DFT results

Formula, Space group, System, Functional, Result
TiMoGa, I4mm, -, DFT-PBEsol, average DOS within approximately ±0.4 eV of the Fermi level 0.916 states/eV per atom
Nb₂Rh₃Ni₃ intermetallic, No. 47, -, DFT-HSE06, average DOS within approximately ±0.4 eV of the Fermi level 0.403 states/eV per atom
Hf2TaNb3C6, P-3m1, "neutral C vacancy (next to 6 Nb), 48-atom cell", DFT-PBEsol, average DOS within approximately ±0.4 eV of the Fermi level 0.305 states/eV per atom
CaAl₄ intermetallic, No. 139, "La at the Ca position, 1 in every 9 substituted", rVV10, average DOS within approximately ±0.4 eV of the Fermi level 0.361 states/eV per atom
Zr4GeSi, P4/mcc, -, DFT (LDA), average DOS within approximately ±0.4 eV of the Fermi level 0.595 states/eV per atom
IrGa₄Al intermetallic, No. 140, -, r2SCAN+SOC, average DOS within approximately ±0.4 eV of the Fermi level 0.342 states/eV per atom
InAl₂PSb₂, No. 156, -, DFT-PBEsol, average DOS within approximately ±0.4 eV of the Fermi level 0.071 states/eV per atom
SrAgCu₂Sb₂ (strontium silver copper antimonide), No. 164, "Ga at the Sb position, 1 in every 8 substituted", vdW-DF2, average DOS within approximately ±0.4 eV of the Fermi level 0.372 states/eV per atom
BaCuZn2, R-3m, "neutral Cu interstitial, 32-atom cell", DFT-HSE06, average DOS within approximately ±0.4 eV of the Fermi level 0.471 states/eV per atom
Ti₇Co₆ intermetallic, No. 166, -, DFT-PBEsol, average DOS within approximately ±0.4 eV of the Fermi level 1.113 states/eV per atom
PdAu₁₇In₉ intermetallic, No. 107, -, DFT-HSE06, average DOS within approximately ±0.4 eV of the Fermi level 0.286 states/eV per atom
Ti₆VSb₂ (titanium vanadium antimonide), No. 189, "neutral vanadium-on-Sb antisite defect, simulation box of 27 atoms", DFT-PBEsol, average DOS within approximately ±0.4 eV of the Fermi level 1.104 states/eV per atom
V5GaB2, I4/mcm, "neutral B vacancy, 32-atom cell", DFT-r2SCAN, average DOS within approximately ±0.4 eV of the Fermi level 0.668 states/eV per atom
TaTi₃C₄ (tantalum titanium carbide), No. 221, -, rMS-RPBEl, average DOS within approximately ±0.4 eV of the Fermi level 0.243 states/eV per atom
ScZrTi₂P₂ (scandium zirconium titanium phosphide), No. 107, "B at the P position (next to 4 Sc, 4 Ti and 1 Zr), 1 in every 10 substituted", DFT-r2SCAN, average DOS within approximately ±0.4 eV of the Fermi level 0.766 states/eV per atom
copper germanium telluride (Cu₂GeTe₃), No. 1, "neutral missing Ge atom (site 1 of 4), simulation box of 24 atoms", DFT-PBEsol, average DOS within approximately ±0.4 eV of the Fermi level 0.457 states/eV per atom
CaPdNi3B, P6/mmm, "neutral Pd vacancy, 36-atom cell", rev-vdW-DF2, average DOS within approximately ±0.4 eV of the Fermi level 0.558 states/eV per atom
Ca2Cu4SiGe, P-3m1, -, r2SCAN+SOC, average DOS within approximately ±0.4 eV of the Fermi level 0.347 states/eV per atom
MgNiSi, Pnma, -, MS-B86bl, average DOS within approximately ±0.4 eV of the Fermi level 0.360 states/eV per atom
Ca₃Pt₄Zn₇ intermetallic, No. 2, "La at the Ca position (18-fold site), 1 in every 6 substituted", DFT-HSE06, average DOS within approximately ±0.4 eV of the Fermi level 0.336 states/eV per atom
Ti3VC3, Cmcm, "Hf substituting for Ti (site 2 of 2), 1 in 12", HSEsol, average DOS within approximately ±0.4 eV of the Fermi level 0.294 states/eV per atom
Cs4Mg2Pb2AsP3, Fmm2, -, DFT-r2SCAN, average DOS within approximately ±0.4 eV of the Fermi level 0.192 states/eV per atom; mixing energy relative to Cs₂MgPbP₂ and Cs₂MgPbAs₂ in the P4̄m2 structure -0.010 meV per atom
Ti₆PtIn intermetallic, No. 200, "neutral C interstitial defect, simulation box of 32 atoms", DFT-HSE06, average DOS within approximately ±0.4 eV of the Fermi level 0.628 states/eV per atom
NbWTi₂O₈ (niobium tungsten titanium oxide), No. 47, -, DFT-r2SCAN, average DOS within approximately ±0.4 eV of the Fermi level 0.535 states/eV per atom